First-principles data

At the r2SCAN+SOC level, Cd substituting for Ag in Ru6CoAg (P4/mmm) (1 in 4) shows a substitution energy of -0.22 eV.

At the DFT (PBEsol) level, the SrCo<sub>4</sub>Ge<sub>6</sub>(001) surface (I-42m) (4.3 Å thick film) shows a surface energy of 1.56 J/m2.

According to r2SCAN meta-GGA, the Al<sub>5</sub>S<sub>8</sub>(001) surface (F-43m) (14.7 Å thick film) has a density of states within about 0.2 eV of the Fermi level of 0.358 states/eV per atom.

At the TASK level, Hg<sub>3</sub>STe<sub>2</sub> (C2) shows a calculated widest gap near the Fermi level of 1.671 eV and a calculated gap between filled and empty levels of 1.671 eV.